Calculations on Co2Pd2Ni3 (010) (Imm2, no. 44) (8.8 Å thick layer) with LDA yield a net magnetization of 0.9 μ_B/atom.
With PBEsol, we obtain for the (001) surface of CrPd4 (I4/m) (3.9 Å film) (remark: not the ground state) a net magnetization of 0.6 μ_B/atom.
Calculations on a two-dimensional structure of MoVPt2Se8 (P2, no. 3) (1-layer-thick film) with r2SCAN+rVV10 (remark: doubtful) yield a net magnetization of 0.1 μ_B/atom.
With r²SCAN, we obtain for BaRuO4 (I41/a) (remark: not the ground state) a net magnetization of 0.3 μ_B/atom.
With r²SCAN, we obtain for CrRu5Al4 (110) (P4/mmm, no. 123) (4.2 Å thick layer) (remark: doubtful) a net magnetization of 0.4 μ_B/atom.
With PBEsol, we obtain for a (100)-cut slab of FePt8 (parent-cubic {110} orientation, with a thickness of about 8 Å) a net magnetization of 0.5 μ_B/atom.
Calculations on Ti2VSi3 (010) (Amm2, no. 38) (3.7 Å thick layer) with LDA yield a net magnetization of 0.0 μ_B/atom.
Calculations on Rb2ReCl6 (111) (Fm-3m, no. 225) (11.5 Å thick layer) with HSEsol (remark: not the ground state) yield a net magnetization of 0.3 μ_B/atom.